Computed values

| Crystal | Symmetry | Functional | Result |
|---|---|---|---|
| SrCdO2 | I41/amd | DFT-HSE06 | magnetic moment 0.00 μB/atom |
| LiNiIr2 | Imm2 | DFT-r2SCAN | density 14.76 g/cm³; energy above competing phases 35 meV/atom; cohesive energy 5.25 eV/atom; states at Fermi level 0.77 per eV per atom |
| BaNiO2 | I-42d | r²SCAN+U | magnetic moment 0.00 μB/atom |
| LiSr2IrO6 | I4/m | DFT-PBE | largest atomic moment 0.56 μB; magnetisation 0.00 T; size of the spin polarisation at Fermi level 0.0 %; lead of parallel spins over the best other order -16 meV per magnetic atom |